With HSE06 ΔSCF on r2SCAN+rVV10 geometries, we obtain for a surface Hf atom (bonded to 4 O and 2 F, and to F of the adsorbate; 1.0 Å below the adsorbate-free surface's top heavy atom) beside reacted MoF6 (split into F5Mo (on Hf and O) and F (on Hf)) on monoclinic HfO2(001) after fluorination, with 7.6 F atoms/nm² in bridge sites (coverage 0.95 per nm²) (remark: its lab check passed, but had no case like this; one of several forms of this termination; the surface is metastable, as it has a lower form; its calibration, in a metal, may not carry over; other products may be lower; less sure for a transition metal in a compound) a core-level Hf 4f7/2 binding energy (from the vacuum level of the adsorbate-free surface, calibrated to one measured line) of 22.76 eV.